Within mBEEF, the (100) surface of Ba5Mg (C2/m) (13.6 Å film) is found to have an electronic DOS in a window of about ±0.2 eV centered on the Fermi energy of 1.530 states/eV per atom.
Sb substituting for Sn in tetragonal perovskite SnTiO3 (P4mm) (1 in 8) was studied in r²SCAN, where its a-axis lattice constant equals 3.817 Å, its lattice constant c equals 4.526 Å, its ⟨dNN⟩ (dopant site, 4-fold coordination) equals 2.147 Å and its atomic volume change ΔΩ/Ω0 equals -0.549 %.
Within LDA, tetragonal Ba₄Sr₂AlGaO₂ (#139) is found to have an atomic volume of 28.5 Å3/atom.
Within r2SCAN+rVV10, the (010) orthorhombic Tl₂HgSe₂ surface (#55) (22.8 Å film) is found to have a surface energy of 0.40 J/m2.
Within r2SCAN+D3(BJ), a nanosheet of monoclinic InSbSe (#6) (1 layer) is found to have a me* of 0.23 m₀.
Within PBEsol, tetragonal FeCo₂Pt (#119) is found to have a B0 of 232 GPa.
the (100) monoclinic YSc₂N₃ surface (#11) (11.3 Å film) was studied in HISS, where its calculated smallest valence-to-conduction band gap at the same k-point equals 1.238 eV.
Within PBEsol, Ge substituting for Cu in chalcopyrite CuBSe2 (I-42d) (1 in 10) is found to have a substitutional energy of 2.93 eV.
Within r²SCAN, Ge substituting for N in Al2NP (P-4m2) (1 in 8) is found to have an electronic DOS in a window of about ±0.4 eV centered on the Fermi energy of 0.093 states/eV per atom.
Within OFR2, Pb incorporated on the Al sublattice (site 3 of 3) in tetragonal Sc₂GaAl₃N₆ (#99) (1 in 12) (remark: doubtful: it includes the strain energy of another functional's geometry) is found to have a substitutional energy of 6.13 eV.
Within PET-OMat-S (machine-learned potential), the (110) cubic Cs₂NaCrF₆ surface (#225) (9.2 Å film) is found to have a surface energy of 0.33 J/m2.
Within r2SCAN+SOC, monoclinic Ba₄PoI₄ (#12) is found to have an electronic DOS in a window of about ±0.4 eV centered on the Fermi energy of 0.460 states/eV per atom.
Within MACE-MPA-0 (machine-learned potential), the (001) monoclinic In₂Te surface (#12) (6.2 Å film) is found to have a surface energy of 0.09 J/m2.
tetragonal SnHg₃S₄ (#121) was studied in r²SCAN, where its atomic volume equals 27.9 Å3/atom.
the (100) monoclinic Fe₂IrRh₆ surface (#12) (12.4 Å film) was studied in HSE06, where its calculated bandgap equals 0.00 eV.
P incorporated on the S sublattice (site 3 of 3) in monoclinic Ba₆PtS₅ (#12) (1 in 15) was studied in r²SCAN, where its substitutional energy equals 3.44 eV.